Simulation summary

When Heusler MnCo2Ge (under 5 GPa) is calculated with PBEsol+DMFT, the largest long-lived d-shell local moment in the paramagnetic state is 3.359 Bohr magnetons and the max. instantaneous d moment is 3.546 Bohr magnetons.

We ran PBEsol+DMFT on trigonal C5 Cr1 Si3 Ti1 [P3m1, trigonal] ((0001) biaxial strain, ε = -0.5%) and found that its largest long-lived d-shell local moment in the paramagnetic state is 1.785 Bohr magnetons and its max. instantaneous d moment is 2.413 Bohr magnetons.

When monoclinic Hf1 Ni6 Sc3 Zr2 [C2/m, monoclinic] is calculated with PBEsol+DMFT, the largest long-lived d-shell local moment in the paramagnetic state is 0.079 Bohr magnetons, the max. instantaneous d moment is 1.039 Bohr magnetons and the quasiparticle mass enhancement is 1.154.

When tetragonal Nb2 Si1 [I4/mcm, tetragonal] is calculated with PBEsol+DMFT, the largest long-lived d-shell local moment in the paramagnetic state is 0.096 Bohr magnetons, the max. instantaneous d moment is 1.733 Bohr magnetons and the quasiparticle mass enhancement is 1.100.

When Ir2Cu2Pd [R-3m] is calculated with PBEsol+DMFT, the largest long-lived d-shell local moment in the paramagnetic state is 0.024 Bohr magnetons, the max. instantaneous d moment is 0.607 Bohr magnetons and the quasiparticle mass enhancement is 1.006.

We ran PBEsol+DMFT on tetragonal Pt1 Rh4 [I4/m, tetragonal] and found that its largest long-lived d-shell local moment in the paramagnetic state is 0.151 Bohr magnetons, its max. instantaneous d moment is 1.319 Bohr magnetons and its quasiparticle mass enhancement is 1.204.

We ran PBEsol+DMFT on orthorhombic Br4 K1 Pd1 Rb1 [Pmmm, orthorhombic] and found that its largest long-lived d-shell local moment in the paramagnetic state is 0.019 Bohr magnetons and its max. instantaneous d moment is 0.799 Bohr magnetons.

When defect chalcopyrite MnGa2Se4 is calculated with PBEsol+DMFT, the largest long-lived d-shell local moment in the paramagnetic state is 4.810 Bohr magnetons and the max. instantaneous d moment is 4.830 Bohr magnetons.

When orthorhombic Al1 V1 [Pmma, orthorhombic] is calculated with PBEsol+DMFT, the largest long-lived d-shell local moment in the paramagnetic state is 0.358 Bohr magnetons, the max. instantaneous d moment is 1.901 Bohr magnetons and the quasiparticle mass enhancement is 1.422.

We ran PBEsol+DMFT on orthorhombic C2 Co1 Lu1 [Amm2, orthorhombic] ([001], [010] shear strain component = +2.25%) and found that its largest long-lived d-shell local moment in the paramagnetic state is 0.113 Bohr magnetons, its max. instantaneous d moment is 1.420 Bohr magnetons and its quasiparticle mass enhancement is 1.258.

We ran PBEsol+DMFT on rhombohedral Cr1 Ge1 S2 [R-3m, rhombohedral] (remark: not the ground state) and found that its largest long-lived d-shell local moment in the paramagnetic state is 2.899 Bohr magnetons and its max. instantaneous d moment is 3.162 Bohr magnetons.

When tetragonal Ag1 Ti1 Zr1 [I4mm, tetragonal] (uniaxial strain ∥ [100]: -2%) is calculated with PBEsol+DMFT, the largest long-lived d-shell local moment in the paramagnetic state is 0.157 Bohr magnetons, the max. instantaneous d moment is 1.662 Bohr magnetons and the quasiparticle mass enhancement is 1.123.

When rhombohedral MoS2 (uniaxial strain ∥ [1-100]: +2%) is calculated with PBEsol+DMFT, the largest long-lived d-shell local moment in the paramagnetic state is 0.015 Bohr magnetons and the max. instantaneous d moment is 1.722 Bohr magnetons.

We ran PBEsol+DMFT on tetragonal Ni1 Pd1 Pt8 [P4/m, tetragonal] ((001) biaxial strain, ε = +1.6%) and found that its largest long-lived d-shell local moment in the paramagnetic state is 0.535 Bohr magnetons, its max. instantaneous d moment is 1.054 Bohr magnetons and its quasiparticle mass enhancement is 1.215.

When Co3N [P-6m2] is calculated with PBEsol+DMFT, the largest long-lived d-shell local moment in the paramagnetic state is 1.203 Bohr magnetons, the max. instantaneous d moment is 1.752 Bohr magnetons and the quasiparticle mass enhancement is 2.356.

When monoclinic Al5 Co1 Ni1 [Cm, monoclinic] is calculated with PBEsol+DMFT, the largest long-lived d-shell local moment in the paramagnetic state is 0.156 Bohr magnetons, the max. instantaneous d moment is 1.364 Bohr magnetons and the quasiparticle mass enhancement is 1.204.

When orthorhombic Ir1 O4 V1 [Cmmm, orthorhombic] is calculated with PBEsol+DMFT, the largest long-lived d-shell local moment in the paramagnetic state is 1.697 Bohr magnetons, the max. instantaneous d moment is 2.177 Bohr magnetons and the quasiparticle mass enhancement is 1.436.

When trigonal Cu1 Ni1 Sb2 [P-3m1, trigonal] ((11-20) biaxial strain, ε = +2%) is calculated with PBEsol+DMFT, the largest long-lived d-shell local moment in the paramagnetic state is 0.049 Bohr magnetons, the max. instantaneous d moment is 0.962 Bohr magnetons and the quasiparticle mass enhancement is 1.097.

When monoclinic Ni1 Pd1 Te4 [P2/m, monoclinic] is calculated with PBEsol+DMFT, the largest long-lived d-shell local moment in the paramagnetic state is 0.082 Bohr magnetons, the max. instantaneous d moment is 1.013 Bohr magnetons and the quasiparticle mass enhancement is 1.091.

When triclinic Hg1 Mn3 Te4 [P1, triclinic] is calculated with PBEsol+DMFT, the largest long-lived d-shell local moment in the paramagnetic state is 4.809 Bohr magnetons and the max. instantaneous d moment is 4.829 Bohr magnetons.

We ran PBEsol+DMFT on orthorhombic Hf1 N2 Nb1 [Pmma, orthorhombic] and found that its largest long-lived d-shell local moment in the paramagnetic state is 0.124 Bohr magnetons, its max. instantaneous d moment is 1.583 Bohr magnetons and its quasiparticle mass enhancement is 1.084.

When TiRhCo4 [F-43m] is calculated with PBEsol+DMFT, the largest long-lived d-shell local moment in the paramagnetic state is 0.663 Bohr magnetons, the max. instantaneous d moment is 1.607 Bohr magnetons and the quasiparticle mass enhancement is 1.931.

We ran PBEsol+DMFT on NaRhTe2 [R-3m] and found that its largest long-lived d-shell local moment in the paramagnetic state is 0.000 Bohr magnetons and its max. instantaneous d moment is 1.131 Bohr magnetons.

We ran PBEsol+DMFT on cubic Al1 O4 V1 [Fd-3m, cubic] and found that its largest long-lived d-shell local moment in the paramagnetic state is 0.020 Bohr magnetons and its max. instantaneous d moment is 1.471 Bohr magnetons.